DFT results

Crystal & Symmetry & Case & Functional & Remark & Result \\
\hline
MgCd$_2$Zn$_2$Se$_5$ (magnesium cadmium zinc selenide) & No. 160 & (11$\bar{2}$0) surface plane, 6.2-Å-thick slab & MACE-MPA-0 (machine-learned potential) & - & specific surface energy 0.31 J m⁻² \\
ScTiPt intermetallic & No. 189 & - & r²SCAN+D3(BJ) & - & cell volume per atom 18.2 Å³/atom \\
La3PAs2 & Immm & - & PET-MAD-S 1.6 (machine-learned potential) & - & cell volume per atom 28.5 Å³/atom \\
CaGeO$_3$ (001) surface & No. 15 & 8.0-Å-thick slab & HSE & - & calculated VBM–CBM gap 3.74 eV \\
zinc-blende HgSe & - & sodium atom occupying a mercury lattice site, 1 out of 16 & HSE & - & calculated HOMO-LUMO energy gap ΔE$_{HL}$ 0.000 eV \\
AcZnPO & No. 166 & neutral hydrogen interstitial, 32-atom supercell, elemental reference states & GGA-PBEsol & - & formation energy 1.28 eV \\
Sc$_3$NiAl$_5$ intermetallic & No. 189 & - & GGA-PBEsol & - & bulk elastic modulus 97 GPa \\
LaCu$_2$Ga$_3$ intermetallic & No. 191 & neutral interstitial copper, 36-atom supercell, elemental reference states & GGA-PBEsol & - & formation energy 2.03 eV \\
Au$_5$In$_2$ intermetallic & No. 15 & (001) surface plane, 11.3-Å-thick slab & r²SCAN & doubtful: it includes the strain energy of another functional's geometry & specific surface energy 0.80 J m⁻² \\
BaSi (barium silicide) & No. 62 & - & r²SCAN & - & calculated VBM–CBM gap 0.00 eV \\
Te4O9 & R-3 & - & HSE & - & calculated largest energy gap near the Fermi level 3.232 eV; calculated HOMO-LUMO energy gap ΔE$_{HL}$ 3.232 eV \\
Co$_2$Ge$_3$ (cobalt germanide) & - & (010)-oriented film, around 10 Å in thickness & GGA-PBEsol & - & cell length a 6.602 Å; lattice constant b 8.870 Å; mean nearest-neighbor separation 2.252 Å; thickness excluding van der Waals radii 7.839 Å \\
CoNi$_7$ intermetallic & No. 225 & copper atom occupying a nickel lattice site (next to 12 Ni), 1 out of 28 & GGA-PBEsol & - & density of electronic states g(E) within roughly 0.4 eV on either side of the Fermi level 1.366 states/eV per atom; near-E$_F$ spin polarization -71.84 %; net spin magnetic moment per cell 24.2 μ_B; maximum spin magnetic moment on a single atom 1.787 μ_B \\
SbTeBr & No. 156 & ultrathin sheet, 2 ML & DFT-LDA & - & m$_e$* 0.20 m0 \\
Ba4SeTe3 & Pmmm & Sb substituting for Te (site 2 of 2), 1 in 12 & GGA-PBEsol & - & substitution energy E$_{sub}$ 2.51 eV \\
trigonal indium gallium aluminum nitride (InGaAl6N8) & P3m1, No. 156 & Si_Al (site 5 of 6), 16.7% Si & GGA-PBEsol & doubtful & net spin magnetic moment per cell 0.228 μ_B; maximum spin magnetic moment on a single atom 0.052 μ_B \\